DFT-LDA gives Se substituting for P in InGa2AlP4 (I-4) (1 in 16) (remark: doubtful: it includes the strain energy of another functional's geometry) a substitution energy of 0.60 eV.

HSEsol gives C15 TiCo₂ a density of states within about 0.4 eV of the Fermi level of 0.865 states/eV per atom.

hybrid DFT (HSE06) predicts that Ta2WAu (Ama2) has a calculated band gap of 0.00 eV.

DFT (PBEsol) gives a slab cut parallel to the (110) plane of MgTaPt₂ (≈12 Å thick, Mg → Cd substitution at the outermost Mg sites) a mean distance to the nearest neighbour of 2.747 Å, a height between the outermost atoms of 10.91 Å and a distance from a replaced site to the nearest atom of the rest of the film of 2.907 Å.

r2SCAN+SOC gives the (010) surface of Y6PtZn5 (Cmmm) (7.4 Å film) (remark: doubtful: it includes the strain energy of another functional's geometry) a surface energy of 1.21 J/m².

DFT-LDA gives a free-standing 2D crystal of SnGeTe₃ (P-31m) (3L) a work function of 5.04 eV.

GW (G0W0@PBEsol) gives a free-standing 2D crystal of HfPt₂S₆ (R-3) (3L) a calculated smallest direct gap of 2.341 eV.

DFT (PBEsol) gives a slab cut parallel to the (110) plane of YNiCu (with a thickness of about 9 Å, orientation given in the ordered crystal's own axes) a density of states within about 0.2 eV of the Fermi level of 0.618 states/eV per atom.

DD-RSH-CAM predicts that BaNCOI (Pnma) has a calculated widest gap near the Fermi level of 6.948 eV and a calculated gap between filled and empty levels of 6.948 eV.

mTASK gives a sheet of InSbS (C2/m) (2 layers) a hole mass (harmonic mean over directions) of 2.086 m_e.

DFT (PBEsol) gives GdHg (Pm-3m) a density of states within about 0.2 eV of the Fermi level of 1.264 states/eV per atom, a mean Fermi velocity of 2.874 10⁵ m/s, a spin polarisation near the Fermi level of 23.17 % and a largest spin moment on one atom of 7.223 μB.

MACE-MPA-0 (machine-learned potential) predicts that Ca₂ScTaO₆ (Fm-3m) has a highest zone-centre vibration of the computed cell of 879.7 cm⁻¹.

hybrid DFT (HSE06) predicts that a (100)-oriented surface of Cs₂NbSeCl₅ (I4mm) (3.6 Å slab) has a calculated band gap of 2.95 eV.

DFT (r2SCAN) gives a (001)-oriented surface of Ni₃Al (Pmmn) (4.3 Å slab) a surface energy of 2.10 J/m².

DFT-LDA predicts that Ge-site Cd in Fe₂CoGe (F-43m) (1 of 8 replaced) (remark: doubtful: it includes the strain energy of another functional's geometry) has a substitution energy of 2.03 eV.

PBEsol+SOC predicts that the (001) surface of GdP (Fm-3m) (11.3 Å film) (remark: doubtful) has a work function of 3.95 eV.

DFT (PBEsol) gives the (10-10) surface of MgFe2 (P63/mmc) (8.3 Å film) a magnetic moment of 1.28 μB per atom.

hybrid DFT (HSE06) predicts that CoPS (Pca2₁) has an electron effective mass of 1.83 electron masses.

hybrid DFT (HSE06) predicts that SnGeC₂ (Amm2) has a calculated band gap of 0.68 eV.

DFT (r2SCAN) gives Bi substituting for Te in CaYCuSTe2 (Cmcm) (1 in 12) (remark: doubtful) a net spin moment of the cell of 0.222 μB and a largest spin moment on one atom of 0.050 μB.

DFT-LDA gives Sr₃CaPd₂Ni₂As₈ (Cm) (remark: doubtful: it includes the strain energy of another functional's geometry) an energy of mixing from Sr2PdNiAs4 and Ca2PdNiAs4 in the Amm2 structure of 6.685 meV/atom.

r2SCAN+rVV10 predicts that a neutral Ca antisite on the La site in CaLa₂CoO₆ (R-3) (30-atom supercell) (remark: doubtful: the run may have ended in a false, metastable or unconverged electronic or spin state) has a density of states within about 0.4 eV of the Fermi level of 0.314 states/eV per atom, a spin polarisation near the Fermi level of -99.22 % and a largest spin moment on one atom of 1.241 μB.

DFT (r2SCAN) gives Mg substituting for Cd (site 5 of 6) in Cd6SSe2Te3 (Cm) (1 in 18) a lattice constant a of 16.47 Å, a lattice constant b of 4.452 Å, a lattice constant c of 10.58 Å, a mean distance from the doped site to its 4 nearest neighbours of 2.590 Å and a change in volume per atom of -0.497 %.

hybrid DFT (HSE06) predicts that Zr4CuNi (I422) has a calculated band gap of 0.00 eV.